First-principles data

formula & system & method & result \\
\hline
clean GaSb(110) & reaction AsH3(g) → AsH2* + H* (dissociative adsorption; AsH2 goes to the Ga atom and H to the Sb atom) at two bonded surface atoms (bare Ga and bare Sb), 1.58 nm² cell & r2SCAN+rVV10 & net Bader charge of the reacting Sb atom at the saddle point -0.17 e; net Bader charge of the reacting Ga atom at the saddle point 0.45 e; net Bader charge of the reacting As atom at the saddle point 0.38 e; net Bader charge of the reacting H atom at the saddle point -0.24 e \\
InSb(110) clean surface & reaction GaCl3(g) → GaCl2* + Cl* (dissociative adsorption; GaCl2 goes to the Sb atom and Cl to the In atom) at two bonded surface atoms (bare In and bare Sb), surface cell area 1.80 nm² & r2SCAN+rVV10 & net Bader charge of the reacting Sb atom at the saddle point -0.43 e; net Bader charge of the reacting In atom at the saddle point 0.77 e; net Bader charge of the reacting Ga atom at the saddle point 1.11 e; net Bader charge of the reacting Cl atom at the saddle point -0.66 e \\
otherwise clean AlSb(110) & reaction C2H5* + H* → C2H6(g) (recombinative desorption) at two bonded surface atoms (Al-C2H5 and Sb-H), 1.61 nm² cell & r2SCAN+rVV10 & net Bader charge of the reacting Sb atom at the saddle point -1.09 e; net Bader charge of the reacting Al atom at the saddle point 1.94 e; net Bader charge of the reacting H atom at the saddle point -0.29 e; net Bader charge of the reacting C atom at the saddle point -0.54 e \\